Simulation summary

Q: What does WC give for the (110) surface plane of Ga$_{2}$GeTe in No. 122 (8.4-Å-thick slab)?
A: The electron affinity is 3.91 eV.

Q: What does DFT-PBEsol give for a Cd dopant on a Zr site in Zn$_{3}$Zr$_{3}$N in No. 227 (on 1 of 12 sublattice sites)?
A: The ΔE$_{sub}$ is 2.22 eV.

Q: What does PET-OMAD-S (machine-learned potential) give for the (11-20) surface plane of Nb$_{4}$C$_{2}$SiGe in No. 187 (6.4-Å-thick slab)?
A: The surface energy per unit area is 2.51 J m⁻².

Q: What does DFT (r2SCAN) give for a neutral Ag-on-Sb antisite defect in Ag$_{2}$LiSbS$_{4}$ in No. 82 (32 atoms per supercell, pure elements as reference)?
A: The formation energy E$_{f}$ is 3.47 eV.

Q: What does DFT (r2SCAN) give for Ag3AuIn4O8 in R-3m (remark: doubtful)?
A: The reciprocal of the direction-averaged inverse hole effective mass is 0.810 mₑ.

Q: What does DFT (r2SCAN) give for Ni$_{2}$Ru$_{6}$Sc$_{3}$Y in No. 160?
A: The calculated band gap E$_{g}$ is 0.00 eV.

Task: estimate the DFT-PBEsol result for Al$_{4}$Pd$_{2}$LaSi in No. 129.
Answer: density of states within about 0.4 eV of the Fermi energy 0.362 states/eV per atom

Task: estimate the DFT-PBEsol result for the (001) surface plane of Cs$_{2}$Po$_{5}$ in No. 12 (10.6-Å-thick slab).
Answer: electron affinity 2.93 eV

Task: estimate the DFT-PBEsol result for a neutral Cu vacancy in CuYSrS$_{3}$ in No. 63 (36 atoms per supercell, pure elements as reference).
Answer: formation energy E$_{f}$ 1.24 eV

Task: estimate the DFT (r2SCAN) result for a neutral Au self-interstitial in AuTi$_{3}$C in No. 221 (40-site supercell).
Answer: density of states within about 0.4 eV of the Fermi energy 0.688 states/eV per atom

Q: What does HISS give for a neutral Mo-on-Be antisite defect (12-fold site) in MoBe$_{12}$ in No. 139 (52-site supercell)?
A: The density of states within about 0.4 eV of the Fermi energy is 0.160 states/eV per atom.

Q: What does r2SCAN+D3(BJ) give for AtCl$_{3}$ in No. 36 (remark: doubtful: it relaxed to a cell whose proportions differ from the given one's by over 8%)?
A: The B$_{0}$ is 12 GPa.

Task: estimate the hybrid DFT (HSE06) result for a Bi dopant on a Ca site in a sheet of MgCaSbI (on 1 of 8 sublattice sites).
Answer: calculated width of the largest electronic gap close to E$_{F}$ 1.292 eV and calculated energy gap between occupied and unoccupied states 0.000 eV

Q: What does DFT (r2SCAN) give for ZnGeSe in No. 156?
A: The V/N is 19.5 Å3/atom.

Task: estimate the DFT (LDA) result for a Sb dopant on a Si site in Ni$_{2}$MoSi$_{2}$ in No. 127 (on 1 of 12 sublattice sites).
Answer: density of states within about 0.4 eV of the Fermi energy 0.322 states/eV per atom

Task: estimate the r2SCAN+rVV10 result for a neutral I self-interstitial in KICl$_{2}$ (potassium dichloroiodate(I)) in No. 166 (28-site supercell).
Answer: M$_{tot}$ per cell 1 μ_B and highest spin moment of any atom 0.493 μ_B